Simulation summary

We ran rVV10 on BiSb3S4Te2 (Pm, no. 6) and found that its formation energy from the elements is -0.25 eV/atom.

When Ti2MoPd3Ge3 (Amm2) is calculated with PET-OMAD-S (machine-learned potential), the lowest optical-branch frequency at the BZ center (negative for an imaginary mode) is 93.09 1/cm.